Calculated properties

We ran TASK on substitutional C at the Si site near the interface between SiO2 and the polar faces of 4H-SiC (4H-SiC(000-1) C-face/SiO2, interface no. 2, 1.4 Å on the semiconductor side) (remark: one site in one model; includes a wider rearrangement of the stack; the same calculation in HSE06 missed its lab check) and found that its E(+2/0) − EV in terms of the 4H-SiC valence band edge is 0.27 eV.